First-principles data

Ir3 cluster on H-terminated Si(110) (one H per top Si atom), lowest-energy isomer located, incl. any surface reaction | DFT-PBEsol (remark: the same calculation in r2SCAN+rVV10 missed its lab check; it reacts with the surface, and a lower structure may well be missing) | island binding energy per atom with respect to well-separated adatoms (> 0 if bound) 0.98 eV | formation energy per atom relative to the bulk metal 0.74 eV | binding energy per atom relative to free atoms (positive = bound) 7.64 eV
hexagonal Ti (space group P6_3/mmc), γ-line for a rigid shift of 1/3[1-100] on the (0001) plane, 3% out-of-plane tensile strain, with work against the resulting constant stress counted in the energy | LDA on r²SCAN geometries (remark: not checked against measurements; the true top may lie between two points) | unstable stacking-fault energy, relaxed only along the normal 365 mJ/m² | γ-surface energy at the full slip vector, atoms relaxed only perpendicular to the slip plane 308 mJ/m²
SiO2 layer on the (110) surface of silicon, Si atom (bonded to 1 H at 1.48 Å and 3 Si at 2.31 to 2.35 Å; 0.9 Å into the Si from the interface) in a stack | HSE06 ΔSCF (remark: atoms' shifts narrowly missed their lab check; one small model of the interface; the frozen core made Si's shifts 12% too large in test molecules) | ΔE_B(Si 2p) referenced to the average line position inside the silicon -0.25 eV
gas-phase dissociative electron attachment e⁻ + Si(OMe)2(OiPr) → Si(OMe)(OiPr)⁻ + OCH3 | ωB97M-V//ωB97X-D3(BJ) (remark: not checked against measurements) | 0 K thermochemical limit for the reaction 2.92 eV